Computed values

1. MnGaGe (P4/nmm): HSE06 net moment 1.3 μB/atom; vs measured: saturation moment per atom 0.553 μB (Cu2Sb type)